optPBE-vdW run on AgIn3As2S2 (space group P-4m2, tetragonal) finished: second-order elastic constant C44 = 21.76 GPa, ν_VRH = 0.339, longitudinal acoustic velocity (polycrystalline average) = 3.799 km s⁻¹, transverse elastic wave velocity in the polycrystal = 1.876 km s⁻¹, Debye temperature from elastic constants = 206.9 K
PET-OMAD-S (machine-learned potential) run on CdIn2PbAs4 (space group I-42m, tetragonal) finished: second-order elastic constant C44 = 31.46 GPa, ν_VRH = 0.298, longitudinal acoustic velocity (polycrystalline average) = 3.634 km s⁻¹, transverse elastic wave velocity in the polycrystal = 1.950 km s⁻¹, Debye temperature from elastic constants = 211.3 K
MACE-MPA-0 (machine-learned potential) run on Ni5Ag (space group P4/mmm, tetragonal) finished: second-order elastic constant C44 = 96.44 GPa, ν_VRH = 0.312, longitudinal acoustic velocity (polycrystalline average) = 5.400 km s⁻¹, transverse elastic wave velocity in the polycrystal = 2.824 km s⁻¹, Debye temperature from elastic constants = 409.4 K
HSE run on LaCuGe2 (space group R-3m, rhombohedral) finished: second-order elastic constant C44 = 35.35 GPa
PET-OMAD-S (machine-learned potential) run on W2TiAl (space group P42/mmc, tetragonal) finished: second-order elastic constant C44 = 77.67 GPa, ν_VRH = 0.301, longitudinal acoustic velocity (polycrystalline average) = 5.108 km s⁻¹, transverse elastic wave velocity in the polycrystal = 2.727 km s⁻¹, Debye temperature from elastic constants = 365.2 K
PET-OMat-S (machine-learned potential) run on NbRu5Al4 (space group P4/mmm, tetragonal) finished: second-order elastic constant C44 = 100.8 GPa, ν_VRH = 0.286, longitudinal acoustic velocity (polycrystalline average) = 6.339 km s⁻¹, transverse elastic wave velocity in the polycrystal = 3.470 km s⁻¹, Debye temperature from elastic constants = 476.4 K
PET-OMat-S (machine-learned potential) run on FePb2 (space group I4/mcm, tetragonal) finished: second-order elastic constant C44 = 20.65 GPa, ν_VRH = 0.271, longitudinal acoustic velocity (polycrystalline average) = 2.681 km s⁻¹, transverse elastic wave velocity in the polycrystal = 1.503 km s⁻¹, Debye temperature from elastic constants = 176.0 K
EAM (force field) run on NiCo2Pt (space group P4/mmm, tetragonal) finished: second-order elastic constant C44 = 91.08 GPa, ν_VRH = 0.366, longitudinal acoustic velocity (polycrystalline average) = 4.571 km s⁻¹, transverse elastic wave velocity in the polycrystal = 2.102 km s⁻¹, Debye temperature from elastic constants = 310.4 K
PET-OMat-S (machine-learned potential) run on ZrRuPdGa (space group I-4m2, tetragonal) finished: second-order elastic constant C44 = 70.86 GPa, ν_VRH = 0.351, longitudinal acoustic velocity (polycrystalline average) = 5.045 km s⁻¹, transverse elastic wave velocity in the polycrystal = 2.420 km s⁻¹, Debye temperature from elastic constants = 320.6 K
SevenNet-0+D3(BJ) (machine-learned potential) run on Cs3AgO (space group P63/mmc, hexagonal) finished: second-order elastic constant C44 = 2.90 GPa, highest zone-center phonon frequency of the computed cell = 298.1 cm⁻¹, ν_VRH = 0.339, longitudinal acoustic velocity (polycrystalline average) = 2.244 km s⁻¹, transverse elastic wave velocity in the polycrystal = 1.107 km s⁻¹, Debye temperature from elastic constants = 111.2 K
GGA-PBEsol run on InPbSb (space group P63mc, hexagonal) finished: second-order elastic constant C44 = 29.22 GPa, ν_VRH = 0.291, longitudinal acoustic velocity (polycrystalline average) = 2.722 km s⁻¹, transverse elastic wave velocity in the polycrystal = 1.478 km s⁻¹, Debye temperature from elastic constants = 157.2 K
HSE run on HfPdCuSn (space group F-43m, cubic) finished: second-order elastic constant C44 = 68.07 GPa, ν_VRH = 0.382
PET-OMat-S (machine-learned potential) run on Ca2IrCdC (space group P4/mmm, tetragonal) finished: second-order elastic constant C44 = 30.85 GPa, ν_VRH = 0.266, longitudinal acoustic velocity (polycrystalline average) = 4.508 km s⁻¹, transverse elastic wave velocity in the polycrystal = 2.545 km s⁻¹, Debye temperature from elastic constants = 306.2 K
PET-MAD-S 1.6 (machine-learned potential) run on Sn5C4Ge (space group I-4m2, tetragonal) finished: second-order elastic constant C44 = 59.81 GPa, ν_VRH = 0.291, Vickers hardness HV from an empirical formula = 8.028 GPa, longitudinal acoustic velocity (polycrystalline average) = 5.249 km s⁻¹, transverse elastic wave velocity in the polycrystal = 2.850 km s⁻¹, Debye temperature from elastic constants = 360.4 K
SevenNet-l3i5 (machine-learned potential) run on Be2CdZn2Te5 (space group R3m, rhombohedral) finished: second-order elastic constant C44 = 16.45 GPa, ν_VRH = 0.313, longitudinal acoustic velocity (polycrystalline average) = 3.620 km s⁻¹, transverse elastic wave velocity in the polycrystal = 1.888 km s⁻¹, Debye temperature from elastic constants = 206.6 K
PET-OMat-S (machine-learned potential) run on SrMnRuP2 (space group I-4m2, tetragonal) (remark: not the ground state) finished: second-order elastic constant C44 = 35.04 GPa, ν_VRH = 0.283, longitudinal acoustic velocity (polycrystalline average) = 4.515 km s⁻¹, transverse elastic wave velocity in the polycrystal = 2.484 km s⁻¹, Debye temperature from elastic constants = 314.1 K